DFT results

Calculations on SnRbIO6 (P6_322, no. 182) (at a temperature of 600 K) with r2SCAN yield a cubic anharmonic force as a percentage of the harmonic force at classical thermal displacements of 19, a percent of heat-carrying phonon scattering due to four-phonon processes of 17 and a tunnelling contribution as a percentage of thermal conductivity of 10. Calculations on rutile MoO2 (P42/mnm) with r²SCAN+U (remark: may be too low, without LO-TO splitting) yield a phonon cutoff frequency of 616 1/cm. Calculations on ScGeTaO6 (P42nm) with HSE06 yield an electronic dielectric constant of 4.29, a n of 2.07, a birefringence of 0.102, a normal-incidence reflectivity from ε_∞ of 0.122 and an electronic part of the polarisability (α_el) of 12.3 Å³ per formula unit. With r²SCAN with spin–orbit coupling, we obtain for hole carriers in MoLa6O12 (R-3, no. 148) (remark: The holes are so heavy that they may hop rather than move in bands, which the calculation assumes) a Seebeck coefficient at 600 K and a carrier concentration of 1e+18 cm⁻³ of 831 uV/K, a Seebeck coefficient at 600 K and a carrier concentration of 1e+19 cm⁻³ of 632 uV/K, a Seebeck coefficient at 600 K and a carrier concentration of 1e+20 cm⁻³ of 434 uV/K and a Seebeck coefficient at 600 K and a carrier concentration of 1e+21 cm⁻³ of 233 uV/K. Calculations on Cu 2p in Cu2SrO2 (I4_1/amd, no. 141) (reference: copper, in space group 225) with r2SCAN yield a VBM-referenced binding energy (BE) of 932.53 eV, a BE shift of -0.17 eV, an initial-state contribution to the binding energy shift of -1.21 eV and a screening contribution to ΔE_B of 1.04 eV. Calculations on In2Ca (P6_3/mmc, no. 194) with HSE06 with spin–orbit coupling yield a S_a (undoped, 300 K) of -16 uV/K, a S_a (undoped, 600 K) of -32 uV/K, a S_a (undoped, 900 K) of -44 uV/K, a thermopower S (undoped, c direction, 300 K) of 7 uV/K, a thermopower S (undoped, c direction, 600 K) of 10 uV/K and a thermopower S (undoped, c direction, 900 K) of 12 uV/K. Calculations on Sn3PtS8 (R-3m, no. 166) (at a temperature of 300 K) with r²SCAN+rVV10 yield a median group velocity of heat-carrying phonons along the direction of lowest thermal conductivity of 1.4 km s⁻¹ and a median lifetime of heat-carrying phonons along the direction of lowest thermal conductivity of 80 ps. With HSE06 with spin–orbit coupling, we obtain for hole carriers in AuAgTe (C2/m, no. 12) a maximum power factor per unit relaxation time (PF/τ) at 300 K of 2.0 ×10¹⁰ W/(m K² s), a maximum power factor per unit relaxation time (PF/τ) at 600 K of 7.3 ×10¹⁰ W/(m K² s) and a maximum power factor per unit relaxation time (PF/τ) at 900 K of 13 ×10¹⁰ W/(m K² s). Calculations on Pb3SnTe4 (P4/mmm) with HSE06 with spin–orbit coupling yield a n_i at 300 K of 9.2e+17 per cm³, a n_i at 600 K of 4.4e+18 per cm³ and a n_i at 900 K of 1.4e+19 per cm³. With r2SCAN, we obtain for AuAgSe (Cmcm, no. 63) (remark: without LO-TO splitting) an ω_max(Γ) of 228 1/cm. Calculations on MgCaBaP2 (Cmc2_1, no. 36) with r²SCAN+rVV10 yield a one-dimensional r.m.s. amplitude of vibration of barium atoms at 0 K of 0.041 angstrom, a one-dimensional r.m.s. amplitude of vibration of calcium atoms at 0 K of 0.052 angstrom, a one-dimensional r.m.s. amplitude of vibration of magnesium atoms at 0 K of 0.057 angstrom and a one-dimensional r.m.s. amplitude of vibration of phosphorus atoms at 0 K of 0.053 angstrom. With r²SCAN+rVV10 and r²SCAN, we obtain for Ba3As2P (P-62m, no. 189) a 11 component of the elastic stiffness tensor in Voigt notation of 60.1 GPa, a 12 component of the elastic stiffness tensor in Voigt notation of 30.2 GPa, a 13 component of the elastic stiffness tensor in Voigt notation of 27.5 GPa, a 33 component of the elastic stiffness tensor in Voigt notation of 61.7 GPa and a 44 component of the elastic stiffness tensor in Voigt notation of 24.9 GPa.